First-principles data

Crystal  Symmetry  Functional  Crystal density [g/cm3]  Mean nearest-neighbour distance [angstrom]  Unit cell dimension a [angstrom]  Unit-cell parameter b [angstrom]  Unit cell dimension c [angstrom]  ⟨d⟩ from the Fe site to its 14 NNs [angstrom]
FeCr5  Cmmm, #65  DFT-PBEsol  7.906  2.419  3.963  11.85  2.824  2.589